Computed values

ωB97M-V/SMD//B3LYP-D4 with no outer waters predicts that the uncharged aqueous species [ReO₃Cl(H₂O)₂] (distorted octahedral, singlet) has a Wiberg bond order from Re to Cl of 0.50, a lowest Wiberg bond order from Re to oxo of 1.50, a highest Wiberg bond order from Re to oxo of 1.60 and a Wiberg bond order from Re to water of 0.22.